- monoclinic Ag₂IrF₆ (C2/m): r²SCAN splitting between the highest spin-up and highest spin-down valence states 0.26 eV
- hexagonal Mg₆HgPb₂ (P-62m): r²SCAN electric field gradient V_zz at Hg 23.9 ×10²¹ V/m², η_Q(Hg) 0.00, Hg quadrupolar coupling constant C_Q (absolute value) 224 MHz, highest NQR transition frequency for Hg 112 MHz
- orthorhombic HfIrPt (Cmcm): r²SCAN electric field gradient V_zz at Hf -16.2 ×10²¹ V/m², η_Q(Hf) 0.09, Hf quadrupolar coupling constant C_Q (absolute value) 1319 MHz, highest NQR transition frequency for Hf 282 MHz, electric field gradient V_zz at Ir 20.3 ×10²¹ V/m², η_Q(Ir) 0.96
- hexagonal LaRu₃Ga₂ (P6/mmm): r2SCAN + spin-orbit coupling orbital magnetic moment of lanthanum with spins along c -0.010 Bohr magnetons, orbital magnetic moment of ruthenium with spins along c 0.073 Bohr magnetons, orbital magnetic moment of gallium with spins along c -0.002 Bohr magnetons, μ_orb of La (spins ∥ a) -0.018 Bohr magnetons, μ_orb of Ru (spins ∥ a) 0.073 Bohr magnetons, μ_orb of Ga (spins ∥ a) -0.003 Bohr magnetons